HSEsol predicts that a Ge₄MoW(110) slab (space group No. 123) (4.7 Å film) has a computed band gap of 0.00 eV.
HISS gives a CGe₄Sn₃(11-20) slab (space group No. 156) (8.1 Å film) a computed band gap of 0.00 eV.
HSE06 gives a BaCa₄Sr₈(100) slab (space group No. 87) (7.4 Å film) a computed band gap of 0.00 eV.
HSE06 gives an IrSiY₂(010) slab (space group No. 38) (6.2 Å film) a computed band gap of 0.00 eV.
SG4 gives As₂MgSn₂ (space group No. 166) a computed band gap of 0.00 eV.
HSE06 predicts that a Cd₂HgTe₃(010) slab (space group No. 9) (6.9 Å film) has a computed band gap of 1.95 eV.
GW (G0W0@PBEsol) gives Al₂Ga₄In₂S₄SeTe₃ (space group No. 8) a computed band gap of 1.26 eV.
PBEsol+DMFT predicts that TiS2 (space group R3m) has a computed band gap of 0.00 eV. Experiment gives TiS2 (C6 (CdI2 type), P-3m1) an optical gap of 0.7 eV (298 K, near-stoichiometric, slightly Ti-rich).
HSE06 gives an AlAu₃Pd(001) slab (space group No. 12) (18.4 Å film) a computed band gap of 0.00 eV.
HSE06 gives a HfPtSr(100) slab (space group No. 129) (7.0 Å film) a computed band gap of 0.00 eV.
HSE06 predicts that Se₆Te₂V₉ (space group No. 1) has a computed band gap of 0.00 eV.
optB88-vdW predicts that a LaO₄Sb(001) slab (space group No. 88) (11.6 Å film) has a computed band gap of 2.92 eV.
r2SCAN gives a Ca₂Sr₅(001) slab (space group No. 12) (9.1 Å film) a computed band gap of 0.00 eV.
HSE06 gives a Ru₂Si₂Yb(100) slab (space group No. 139) (6.2 Å film) a computed band gap of 0.00 eV.
HISS gives a thin film exposing the (101) face of PdTi₂ (about 12 Å thick, with Mg for the outermost Ti) a computed band gap of 0.00 eV.
HSE06 predicts that chalcopyrite AgGaSe₂ has a computed band gap of 1.42 eV. Measurements on AgGaSe2 (I-42d) find a band gap of 1.74 eV (chalcopyrite, direct).
r2SCAN predicts that AlAs₂B₃NP (space group No. 38) (remark: doubtful: the gap is so narrow that the bands may be crossed or inverted) has a computed band gap of 0.08 eV.
HSE12s gives a BiCdCl₆K(11-20) slab (space group No. 149) (13.8 Å film) a computed band gap of 4.61 eV.
HSE12s gives an Ag₃Co₂Cu(11-20) slab (space group No. 156) (5.4 Å film) a computed band gap of 0.00 eV.
PBEsol predicts that Ca₃Ni₂O₆ (space group No. 139) has a computed band gap of 0.00 eV.
HSE06 gives VCr (space group Fd-3m) a computed band gap of 0.00 eV.
HISS gives an AlCoLa₂O₆(11-20) slab (space group No. 148) (10.7 Å film) a computed band gap of 4.11 eV.
HSE06 gives CaSSeY (space group No. 160) a computed band gap of 0.00 eV.
HSE06 predicts that CdKNaPbS₄ (space group No. 5) has a computed band gap of 2.32 eV.
HSE06 predicts that a Pt₂RhTi₃(110) slab (space group No. 123) (8.0 Å film) has a computed band gap of 0.00 eV.
HISS predicts that a FePSe(001) slab (space group No. 14) (7.9 Å film) has a computed band gap of 0.00 eV.
HSE12s predicts that Ge3Si (space group Pmm2) has a computed band gap of 0.63 eV.
HSEsol predicts that La₂LiMg₄Pt (space group No. 6) has a computed band gap of 0.00 eV.
HSE12s predicts that a Cu₄Ge₄Ta₅(101) slab (space group No. 87) (3.4 Å film) has a computed band gap of 0.00 eV.
N12 predicts that a thin film exposing the (10-11) face of Si₂Y (about 8 Å thick, with Ga for the outermost Si) has a computed band gap of 0.00 eV.
HSE06 gives a BaCrS₂(001) slab (space group No. 129) (9.0 Å film) (remark: doubtful) a computed band gap of 0.92 eV.
r2SCAN0 predicts that Cd₄SeTe₃ (space group No. 38) has a computed band gap of 2.15 eV.